We ran r2SCAN+rVV10 on the tetragonal polymorph of HfO2 (P42/nmc) with 6.25% of its cation sites taken by Sc and 6.25% by V (fully relaxed Hf28Sc2V2O64 supercell, one special quasi-random structure) (remark: the tetragonal cell is distorted, and is tetragonal only on average; the cell is held, and may deform if free) and found that its effective polar phonon frequency is 191 cm-1.